DFT results

compound; symmetry; case; theory; remark; result
MoReS4; Cm; ultrathin sheet, thickness 1 layer; PBE+D3(BJ); -; "nearest-neighbor distance averaged over all atoms 2.390 Å; distance between the outermost atomic planes 3.304 Å; unit-cell edge length a 3.101 Å; lattice parameter b 5.493 Å"
ZrVC2(11-20) slab; R-3m; film thickness 9.3 Å; r²SCAN; -; "nearest-neighbor distance averaged over all atoms 2.045 Å; slab thickness between the outermost nuclei 7.930 Å; minimum nearest-neighbour distance 1.912 Å"
ordered GaP0.4As0.6(100) slab; Imm2; film thickness 3.9 Å; r²SCAN; -; "nearest-neighbor distance averaged over all atoms 2.332 Å; slab thickness between the outermost nuclei 2.580 Å; minimum nearest-neighbour distance 2.280 Å"
zinc metaphosphate(001) slab; C2/c; film thickness 4.7 Å; PBE; -; "nearest-neighbor distance averaged over all atoms 1.576 Å; slab thickness between the outermost nuclei 6.308 Å; minimum nearest-neighbour distance 1.473 Å"
ordered MgS0.8Se0.2(11-20) slab; R3m; film thickness 8.1 Å; PBEsol; -; "nearest-neighbor distance averaged over all atoms 2.400 Å; slab thickness between the outermost nuclei 6.733 Å; minimum nearest-neighbour distance 2.362 Å"
CrB-type nickel monoboride(001) slab; -; film thickness 8.9 Å; PBE; -; "nearest-neighbor distance averaged over all atoms 1.938 Å; slab thickness between the outermost nuclei 7.341 Å; minimum nearest-neighbour distance 1.784 Å"
BaPb(100) slab; Cmcm; film thickness 5.3 Å; PBEsol; -; "nearest-neighbor distance averaged over all atoms 3.228 Å; slab thickness between the outermost nuclei 3.474 Å; minimum nearest-neighbour distance 3.036 Å"
α-tungsten disilicide(110) slab; -; film thickness 6.8 Å; LDA; -; "nearest-neighbor distance averaged over all atoms 2.513 Å; slab thickness between the outermost nuclei 4.603 Å; minimum nearest-neighbour distance 2.483 Å"
monoclinic hafnium oxide(010) slab; P21/c; film thickness 10.4 Å; PBE; -; "nearest-neighbor distance averaged over all atoms 2.038 Å; slab thickness between the outermost nuclei 9.398 Å; minimum nearest-neighbour distance 1.921 Å"
rutile vanadium dioxide(100) slab; -; film thickness 6.9 Å; PBE; -; "nearest-neighbor distance averaged over all atoms 1.838 Å; slab thickness between the outermost nuclei 6.527 Å; minimum nearest-neighbour distance 1.783 Å"
AgCuAu2Sn2(100) slab; Immm; film thickness 4.1 Å; PBE; -; "nearest-neighbor distance averaged over all atoms 2.708 Å; slab thickness between the outermost nuclei 3.359 Å; minimum nearest-neighbour distance 2.662 Å"
tantalum hemicarbide; -; slab model of the (10-10) surface, ~8 Å thick, outermost Ta replaced by Nb; PBEsol; -; "nearest-neighbor distance averaged over all atoms 2.136 Å; distance between the outermost atomic planes 6.692 Å; distance from a substituted site to the nearest host atom in the film 2.088 Å"
SiWN2(11-20) slab; P3m1; film thickness 8.7 Å; PBE; -; "nearest-neighbor distance averaged over all atoms 1.838 Å; slab thickness between the outermost nuclei 7.961 Å; minimum nearest-neighbour distance 1.723 Å"
NbW2S6; Cm; ultrathin sheet, thickness 1 layer; PBE+D3(BJ); -; "nearest-neighbor distance averaged over all atoms 2.416 Å; distance between the outermost atomic planes 3.148 Å; unit-cell edge length a 3.220 Å; lattice parameter b 16.76 Å"
TaV(100) slab; P21/m; film thickness 5.5 Å; PBE; -; "nearest-neighbor distance averaged over all atoms 2.567 Å; slab thickness between the outermost nuclei 4.241 Å; minimum nearest-neighbour distance 2.451 Å"
nickel diarsenide(110) slab; Fm-3m; film thickness 8.3 Å; PBE; -; "nearest-neighbor distance averaged over all atoms 2.426 Å; slab thickness between the outermost nuclei 6.337 Å; minimum nearest-neighbour distance 2.360 Å"
rutile tin dioxide(110) slab; P42/mnm; film thickness 16.8 Å; PBEsol; -; "nearest-neighbor distance averaged over all atoms 2.042 Å; slab thickness between the outermost nuclei 16.24 Å; minimum nearest-neighbour distance 1.994 Å"
CoCu; P-6m2; (11-20) surface, 6.1 Å film; PBEsol; -; "nearest-neighbor distance averaged over all atoms 2.358 Å; slab thickness between the outermost nuclei 4.908 Å; minimum nearest-neighbour distance 2.277 Å"
orthorhombic osmium diboride(100) slab; -; film thickness 4.3 Å; PBEsol; -; "nearest-neighbor distance averaged over all atoms 1.877 Å; slab thickness between the outermost nuclei 2.756 Å; minimum nearest-neighbour distance 1.722 Å"
WMo2C3(11-20) slab; P-6m2; film thickness 5.8 Å; LDA; -; "nearest-neighbor distance averaged over all atoms 2.070 Å; slab thickness between the outermost nuclei 4.112 Å; minimum nearest-neighbour distance 2.010 Å"
Mg3Lu; -; slab model of the (111) surface, ~10 Å thick, outermost Lu replaced by Li; LDA; -; "nearest-neighbor distance averaged over all atoms 3.053 Å; distance between the outermost atomic planes 7.675 Å; distance from a substituted site to the nearest host atom in the film 2.970 Å"
GeSiO4; P21; (001) surface, 7.0 Å film; PBEsol; -; "nearest-neighbor distance averaged over all atoms 1.628 Å; slab thickness between the outermost nuclei 6.515 Å; minimum nearest-neighbour distance 1.622 Å"
IrAl3(11-20) slab; P63/mmc; film thickness 8.6 Å; PBE; -; "nearest-neighbor distance averaged over all atoms 2.504 Å; slab thickness between the outermost nuclei 6.700 Å; minimum nearest-neighbour distance 2.399 Å"
FeNiAs4; R-3m; (11-20) surface, 8.2 Å film; PBEsol; doubtful; "nearest-neighbor distance averaged over all atoms 2.367 Å; slab thickness between the outermost nuclei 6.166 Å; minimum nearest-neighbour distance 2.282 Å"
FeB-type TiSi; Pnma; (010) surface, 3.6 Å film; PBE; -; "nearest-neighbor distance averaged over all atoms 2.489 Å; slab thickness between the outermost nuclei 2.118 Å; minimum nearest-neighbour distance 2.400 Å"
ilmenite-type zinc metastannate(0001) slab; R-3; film thickness 18.7 Å; PBEsol; -; "nearest-neighbor distance averaged over all atoms 2.003 Å; slab thickness between the outermost nuclei 16.62 Å; minimum nearest-neighbour distance 1.886 Å"
Ag2CuSn; Pmn21; (100) surface, 4.6 Å film; PBEsol; -; "nearest-neighbor distance averaged over all atoms 2.736 Å; slab thickness between the outermost nuclei 2.484 Å; minimum nearest-neighbour distance 2.713 Å"
ordered PbS0.8Se0.2(110) slab; I4/mmm; film thickness 8.8 Å; LDA; -; "nearest-neighbor distance averaged over all atoms 2.859 Å; slab thickness between the outermost nuclei 5.962 Å; minimum nearest-neighbour distance 2.821 Å"
Ni2PClBr2; Pmm2; ultrathin sheet, 2L; PBE+D3(BJ); -; "nearest-neighbor distance averaged over all atoms 2.343 Å; distance between the outermost atomic planes 12.76 Å; average interlayer spacing 7.495 Å"
HfTiGe2Si2(110) slab; F222; film thickness 6.5 Å; PBEsol; -; "nearest-neighbor distance averaged over all atoms 2.503 Å; slab thickness between the outermost nuclei 6.076 Å; minimum nearest-neighbour distance 2.424 Å"
fcc tin(111) slab; -; film thickness 8.2 Å; r²SCAN; -; "nearest-neighbor distance averaged over all atoms 3.148 Å; slab thickness between the outermost nuclei 4.938 Å; minimum nearest-neighbour distance 3.148 Å"
GaAlN2; P3m1; (11-20) surface, 6.3 Å film; PBE; -; "nearest-neighbor distance averaged over all atoms 1.853 Å; slab thickness between the outermost nuclei 4.867 Å; minimum nearest-neighbour distance 1.803 Å"